## HfNbRuZn in I4/mmm
r²SCAN results
lowest optical phonon frequency at Γ (imaginary shown as negative): 97.01 cm-1

## GaAlP₂ in #156, [11̄00]–[0001] shear strain: +2.4%
r²SCAN results
lowest optical phonon frequency at Γ (imaginary shown as negative): 97.58 cm-1
direction-averaged lattice contribution to the thermal conductivity at room temperature: 56.24 W m-1 K-1
lattice thermal conductivity perpendicular to the c axis at room temperature: 60.92 W m-1 K-1
lattice contribution to the c-axis thermal conductivity at room temperature: 46.90 W m-1 K-1
isotropic average of the lattice thermal conductivity tensor at room temperature in the absence of isotopic disorder: 57.58 W m-1 K-1

## GeBi4Te7 in P-3m1
optB88-vdW results
lowest optical phonon frequency at Γ (imaginary shown as negative): -28.59 cm-1

## LaYPt₂ in #38, (001)-plane biaxial strain: +0.8%
HSE results
lowest optical phonon frequency at Γ (imaginary shown as negative): 65.20 cm-1

## CaCu₂SiSe₄ in #121
GGA-PBEsol results
lowest optical phonon frequency at Γ (imaginary shown as negative): 24.14 cm-1

## SiCO2Cl in C2/m
r²SCAN results
lowest optical phonon frequency at Γ (imaginary shown as negative): 32.66 cm-1
average high-frequency dielectric constant: 2.833
directionally averaged long-wavelength refractive index: 1.683

## Al₆P₅As in #156
PET-OMAD-S+D3(BJ) (machine-learned potential) results
lowest optical phonon frequency at Γ (imaginary shown as negative): 51.93 cm-1
direction-averaged lattice contribution to the thermal conductivity at room temperature: 40.50 W m-1 K-1
lattice thermal conductivity perpendicular to the c axis at room temperature: 46.88 W m-1 K-1
lattice contribution to the c-axis thermal conductivity at room temperature: 27.73 W m-1 K-1
isotropic average of the lattice thermal conductivity tensor at room temperature in the absence of isotopic disorder: 40.50 W m-1 K-1

## RuPt₄ in #87
GGA-PBEsol results
lowest optical phonon frequency at Γ (imaginary shown as negative): 115.0 cm-1

## Fe₂SiGe in #123
vdW-DF3-opt1 results
lowest optical phonon frequency at Γ (imaginary shown as negative): 185.5 cm-1

## PtTeBr₂ in #11
r²SCAN+rVV10 results
lowest optical phonon frequency at Γ (imaginary shown as negative): 34.68 cm-1

## Na2YKI5Br in P1, on the lattice of Na2YAgI5Br
GGA-PBEsol results
lowest optical phonon frequency at Γ (imaginary shown as negative): 31.81 cm-1

## SrRu₂O₆ in #162, (101̄0)-plane biaxial strain: +1.6%
optB88-vdW results
lowest optical phonon frequency at Γ (imaginary shown as negative): 96.53 cm-1

## BSeCl in #38, under uniaxial strain of +2% in the [010] direction
LDA results
lowest optical phonon frequency at Γ (imaginary shown as negative): 55.61 cm-1

## Mg₂CdZnO₄ in #115
GGA-PBEsol results
lowest optical phonon frequency at Γ (imaginary shown as negative): 77.05 cm-1
average high-frequency dielectric constant: 4.205
directionally averaged long-wavelength refractive index: 2.051

## MgF2 in Fd-3m
r²SCAN results
lowest optical phonon frequency at Γ (imaginary shown as negative): 35.40 cm-1
average high-frequency dielectric constant: 1.391
directionally averaged long-wavelength refractive index: 1.179
optical birefringence (extraordinary minus ordinary): 0.000
measured: MgF2 (P42/mnm): size of the birefringence 0.012 (single crystal, at 589.3 nm); MgF2 (rutile, P42/mnm): electronic permittivity 1.9; MgF2 (sellaite): refractive index 1.378 (single crystal, at 589 nm, single listed index)

## Y₈Si₅C in #82, (001)-plane biaxial strain: +1.2%
PET-OMat-S (machine-learned potential) results
lowest optical phonon frequency at Γ (imaginary shown as negative): 11.00 cm-1

## trigonal Se, [0001]–[11̄00] shear strain: +2.25%
rev-vdW-DF2 results
lowest optical phonon frequency at Γ (imaginary shown as negative): 114.3 cm-1

## Cs2MoOCl5 in I4mm
HSE results
lowest optical phonon frequency at Γ (imaginary shown as negative): 20.26 cm-1

## ReB2-type RuB2 in P63/mmc, +2% uniaxial strain along [0001], other dimensions held
PET-OMAD-S (machine-learned potential) results
lowest optical phonon frequency at Γ (imaginary shown as negative): 178.5 cm-1

## Sc3NbN4 in Cmmm
GGA-PBEsol results
lowest optical phonon frequency at Γ (imaginary shown as negative): 194.6 cm-1

## Sb₂AsS₂ in #12, under 1 GPa
rVV10 results
lowest optical phonon frequency at Γ (imaginary shown as negative): 29.52 cm-1

## Pd5SnSe2 in I4/mmm, -1.5% biaxial strain in the (001) plane
rVV10 results
lowest optical phonon frequency at Γ (imaginary shown as negative): 58.89 cm-1

## GaAl₃PAs₃ in #8, (010)-plane biaxial strain: -1%
GGA-PBEsol results
lowest optical phonon frequency at Γ (imaginary shown as negative): 65.37 cm-1
average high-frequency dielectric constant: 9.918
directionally averaged long-wavelength refractive index: 3.149

## MgZn₃Se₃Te in #38, (001)-plane biaxial strain: -1.5%
r²SCAN results
lowest optical phonon frequency at Γ (imaginary shown as negative): 48.70 cm-1
average high-frequency dielectric constant: 6.153
directionally averaged long-wavelength refractive index: 2.481

## BaCu₂Ni in #160
HSE results
lowest optical phonon frequency at Γ (imaginary shown as negative): 42.48 cm-1

## zinc-blende MgSe in F-43m, -1.2% biaxial strain in the (001) plane
r²SCAN results
lowest optical phonon frequency at Γ (imaginary shown as negative): 275.1 cm-1
direction-averaged lattice contribution to the thermal conductivity at room temperature: 26.73 W m-1 K-1
lattice thermal conductivity perpendicular to the c axis at room temperature: 26.56 W m-1 K-1
lattice contribution to the c-axis thermal conductivity at room temperature: 27.06 W m-1 K-1
isotropic average of the lattice thermal conductivity tensor at room temperature in the absence of isotopic disorder: 29.54 W m-1 K-1

## GaAl₂P₂As in #156, under 1 GPa
GGA-PBEsol results
lowest optical phonon frequency at Γ (imaginary shown as negative): 65.34 cm-1
direction-averaged lattice contribution to the thermal conductivity at room temperature: 38.86 W m-1 K-1
lattice thermal conductivity perpendicular to the c axis at room temperature: 43.14 W m-1 K-1
lattice contribution to the c-axis thermal conductivity at room temperature: 30.31 W m-1 K-1
isotropic average of the lattice thermal conductivity tensor at room temperature in the absence of isotopic disorder: 39.41 W m-1 K-1

## HfSnO₄ in #141
GGA-PBEsol results
lowest optical phonon frequency at Γ (imaginary shown as negative): 51.55 cm-1

## Ge₅SSe₂Te₂ in #8
r²SCAN results
lowest optical phonon frequency at Γ (imaginary shown as negative): 42.28 cm-1

## VMnAl₂ in #216
r²SCAN results
lowest optical phonon frequency at Γ (imaginary shown as negative): 215.6 cm-1

## Ba₂CuZn in #160
HSE results
lowest optical phonon frequency at Γ (imaginary shown as negative): 37.28 cm-1

## VNIF₃ in #2
PET-MAD-S 1.6+D3(BJ) (machine-learned potential) results
lowest optical phonon frequency at Γ (imaginary shown as negative): 49.07 cm-1